DFT results

potassium hexafluorotantalate [Fm-3m] / r2SCAN0 / magnetic moment per atom: 0.0 μB per atom
BaPtHg [Pnma] / DFT-r2SCAN / magnetic moment per atom: 0.0 μB per atom
AuRbCl3 [I4/mmm] / r2SCAN+D3 / magnetic moment per atom: 0.0 μB per atom
WI2Cl4 [Cm] / HSEsol / magnetic moment per atom: 0.0 μB per atom
VNaH5 [P4/nmm] / DFT-PBE / magnetic moment per atom: 0.0 μB per atom
magnesium ferrite [R3m] / DFT-r2SCAN / magnetic moment per atom: 0.7 μB per atom [experiment: MgFe2O4 (spinel, Fd-3m): saturation moment per atom = 0.157 μB (0 K)]
Ni2Li3Sb2 [I-42d] / DFT-r2SCAN / magnetic moment per atom: 0.0 μB per atom
Y2Pb2O7 [Fd-3m] / DFT-r2SCAN / magnetic moment per atom: 0.0 μB per atom
PdPb3O4 [P4mm] / HSE06+D3 / magnetic moment per atom: 0.0 μB per atom
CdAg2Hf [Fm-3m] / DFT-r2SCAN / magnetic moment per atom: 0.0 μB per atom
Tc2VSi [Fm-3m] / DFT-r2SCAN / magnetic moment per atom: 0.0 μB per atom
Ir2FeMn [I4/mmm] / DFT-r2SCAN / magnetic moment per atom: 0.0 μB per atom
lithium hydroxide [P4122] / optB86b-vdW / magnetic moment per atom: 0.0 μB per atom
LaKO2 [R-3m] / r2SCAN+rVV10 / magnetic moment per atom: 0.0 μB per atom
cesium hexafluorogermanate [Fm-3m] / DFT-PBE / magnetic moment per atom: 0.0 μB per atom
Ni2RbCsF6 [Fm-3m] / r2SCAN+U / magnetic moment per atom: 0.0 μB per atom